m-O2Zr, Mg–Ca defect pair (Mg_Zr–Ca_Zr) by r²SCAN → lowest energy found relative to the nearest pair (charge -4, 4.56 Å apart) -0.11 eV
3C-CSi (space group F-43m), O–B defect pair (O_C–B_C) by r²SCAN → lowest energy found relative to the nearest pair (charge +1, 4.36 Å apart) 0.42 eV
AsGa, Sn–Se defect pair (Sn_Ga–Se_As) by r²SCAN → lowest energy found relative to the nearest pair (charge +2, 4.7 Å apart) -0.23 eV